Compound & System & Method & Remark & Result \\
\hline
low-density amorphous structure of InGaZnO4 at 4.75 grams per cubic centimetre & O atom (bonded to 1 Ga and 2 Zn; 3.02 Å from the defect) at an O vacancy holding one H (charge -1; as H on metal; the missing O was bonded to 2 In and 1 Zn; nearest metals Zn at 1.8 Å, In at 2.3 Å, In at 2.3 Å, Ga at 3.2 Å and Ga at 3.7 Å) & LAK on r2SCAN geometries & such values missed their lab check; a learned potential made the glass; metals trap two of the electrons, and in HSE06 such forms are almost never as stable as charge +1 & ¹⁷O C_Q 5.25 MHz \\
a-In-Ga-O (cation ratio In:Ga = 1:1) & O atom (bonded to 3 In at 2.10 to 2.18 Å), quenched sample no. 4, free of defects & HSE06 on r2SCAN geometries & such values missed their lab check; a learned potential made the glass & ¹⁷O C_Q 6.02 MHz \\
amorphous oxide with a metal composition of In:Ga:Zn = 2:1:1 & O atom (bonded to 1 In and 3 Zn; 3.39 Å from the defect) at interstitial H (charge +1; as a hydroxyl; nearest metals Ga at 2.5 Å, Zn at 2.6 Å, In at 2.7 Å, Zn at 2.8 Å and In at 3.0 Å) & r²SCAN & such values missed their lab check; a learned potential made the glass; includes a lasting rearrangement of the glass & ¹⁷O C_Q 0.91 MHz; quadrupolar asymmetry parameter ηQ 0.73 \\
a-In-Zn-O (cation ratio In:Zn = 1:3) & O atom (bonded to 1 In and 3 Zn at 1.97 to 2.16 Å), quenched sample no. 1, free of defects & r2SCAN with semicore states & such values missed their lab check; a learned potential made the glass & ¹⁷O C_Q 1.39 MHz \\
amorphous In-Ga-Zn oxide (In:Ga:Zn = 4:2:3) & O atom (bonded to 2 In and 2 Zn; 3.93 Å from the defect) at interstitial H (charge -1; as a hydroxyl; nearest metals Ga at 2.2 Å, Zn at 2.2 Å, Ga at 2.5 Å, Zn at 2.6 Å and In at 3.1 Å) & HSE06 on r2SCAN geometries & such values missed their lab check; a learned potential made the glass; metals trap two of the electrons, and in HSE06 such forms are almost never as stable as charge +1; includes a lasting rearrangement of the glass & ¹⁷O C_Q 2.90 MHz \\
amorphous In-Ga-Zn oxide (In:Ga:Zn = 1:3:6) & O atom (bonded to 4 Zn; 3.16 Å from the defect) at an O vacancy (charge 0; the missing O was bonded to 1 Ga and 3 Zn; nearest metals Ga at 1.6 Å, Zn at 1.6 Å, Zn at 1.9 Å, Zn at 2.5 Å and Zn at 3.3 Å) & r²SCAN & such values missed their lab check; a learned potential made the glass & ¹⁷O C_Q 2.24 MHz; quadrupolar asymmetry parameter ηQ 0.86 \\
amorphous In-Ga-Zn oxide (In:Ga:Zn = 3:1:2) & O atom (bonded to 1 In, 1 Ga and 1 Zn at 1.91 to 2.26 Å), defect-free, quenched sample 5 & r²SCAN & such values missed their lab check; a learned potential made the glass & ¹⁷O C_Q 3.46 MHz; quadrupolar asymmetry parameter ηQ 0.60 \\
amorphous In2O3 & O atom (bonded to 4 In; 3.01 Å from the defect) at interstitial H (charge +1; as a hydroxyl; nearest metals In at 2.6 Å, In at 2.8 Å, In at 2.9 Å, In at 3.2 Å and In at 3.3 Å) & r²SCAN & such values missed their lab check; a learned potential made the glass & ¹⁷O C_Q -2.50 MHz; quadrupolar asymmetry parameter ηQ 0.39 \\